At the PBEsol+DMFT level, cubic In<sub>4</sub>Mn<sub>4</sub>WCr<sub>3</sub>Mo<sub>4</sub> (P-43m) shows a calculated E<sub>gap</sub> of 0.00 eV.
At the rVV10 level, MgCu5Sn (P4/mmm) shows a calculated E<sub>gap</sub> of 0.00 eV.
According to HSE06, trigonal Sb<sub>2</sub>AlNAs<sub>2</sub> (P-3m1) has a calculated E<sub>gap</sub> of 0.00 eV.
According to vdW-DF, WCoRu3 (Cm) (+0.5% uniaxial strain along [001]) has a calculated E<sub>gap</sub> of 0.00 eV.
According to rMS-RPBEl, D0c AlPt<sub>3</sub> has a calculated E<sub>gap</sub> of 0.00 eV.
At the revM06 level, monoclinic CdN<sub>3</sub> (P2<sub>1</sub>/c) shows a calculated E<sub>gap</sub> of 3.45 eV.
According to TM, rhombohedral Sc<sub>2</sub>STe<sub>2</sub> (R-3m) has a calculated E<sub>gap</sub> of 0.00 eV.
At the PBEsol level, orthorhombic SnRh (Pnma) (+2.4% (100) biaxial strain, out-of-plane dimension fixed) shows a calculated E<sub>gap</sub> of 0.00 eV.